crystal; symmetry; system; theory; result
hexagonal MgAlB4; P6/mmm; thallium incorporated on the aluminum sublattice, 1 in 4; revTPSS; DOS within ~0.4 eV of E_F 0.141 states/eV per atom
orthorhombic ordered ScSe0.8S0.2; Immm; neutral scandium-site vacancy (site 3 of 3), 30-atom cell; hybrid DFT (HSE06); DOS within ~0.4 eV of E_F 0.449 states/eV per atom
cubic SrLaAuGe; F-43m; silicon incorporated on the germanium sublattice, 1 in 8; r²SCAN+SOC; DOS within ~0.4 eV of E_F 0.294 states/eV per atom
Y2Te3; Fddd; (001) surface, 12.9 Å film; HISS; theoretical minimum direct energy gap 2.104 eV